Computed values

Within PBEsol, a 5-atom Pt cluster on bare GaN(10-10) (lowest form found, unreacted with the surface) (remark: the same calculation in r2SCAN+rVV10 missed its lab check; a larger cell may hold a lower, longer shape; the program warned about an electronic state) is found to have an average energy per atom needed to remove all atoms of the cluster from the surface to vacuum as free atoms of 5.14 eV.

Within a mean-field microkinetic model on optB88-vdW//rev-vdW-DF2 (worse than guessing on published processes), the thermal ALD process for RhAl with Rh(CH₂CHCH₂)(CO)₂ as the first precursor and AlH(CH₃)₂ as the second reactant on Al- and Rh-co-terminated RhAl(110) (doses: 10 Pa for 2 s then 100 Pa for 10 s, with 5 s purges) (remark: this model missed its lab check; the model has no sink for the precursor's carbon, so any that stays limits growth; no growth of RhAl, with solid C favoured; that may be false, as this functional puts deposition too far uphill; not yet steady) is found to have a net Al deposition per ALD cycle at 100 °C of 0.00 atoms/nm², a net Rh deposition per ALD cycle at 100 °C of 0.0091 atoms/nm², a net Al deposition per ALD cycle at 200 °C of 0.011 atoms/nm² and a net Rh deposition per ALD cycle at 200 °C of 0.00 atoms/nm².